Calculated properties

Boltzmann equation in the hybrid HSE06 gives Nb2O5 (C2/m, monoclinic) a share of the lattice thermal conductivity that is tunnelling between modes at 300 K by the Boltzmann equation in HSE06 of 16.00 %, a ratio of the best direction's lattice thermal conductivity to the worst's at 300 K by the Boltzmann equation in HSE06 of 2.41, a lattice thermal conductivity in its worst direction at 300 K by the Boltzmann equation in HSE06 of 1.76 W/(m K), a mean width of the phonons, as a share of their frequency, at 300 K by the Boltzmann equation in HSE06 of 6.90 % and a mean lattice thermal conductivity in HSE06 at 300 K of 3.4 W/(m K). When Nb2O5 (amorphous) is measured, the thermal conductivity is 1 W/(m K) (film, 298 K, before heating, picosecond thermoreflectance).
DFT-HSE06 predicts that Cu2SrO4 (Cmmm, orthorhombic) has a volume of 14.1 Å³/atom.
DFT-PBEsol gives Zn5Ru (Immm, orthorhombic) a shear modulus of 67 GPa and a Young's modulus of 174 GPa.
DFT-r2SCAN gives Ba3Be4Si4B4O21 (Pmn21) a formation energy of -3.02 eV/atom.